Calculated properties

ordered Ba0.5Sr0.5O [R-3m, No. 166], [0001], [11-20] shear strain component = +2.25%; rigid-ion Morse (force field); lowest optical phonon frequency at Γ (imaginary shown as negative) 100.6 cm-1
Cu2AuAg [Pmm2], +0.5% biaxial strain in the (001) plane; PBEsol (remark: doubtful); density of states N(E) averaged over approximately E_F ± 0.2 eV 0.287 states/eV per atom